First-principles data

HfTiSe3Te (space group #156), Sb dopant on a Te site, 1 of 4 replaced | r2SCAN+D3(BJ) | density of states within about 0.4 eV of the Fermi level: 0.368 states/eV per atom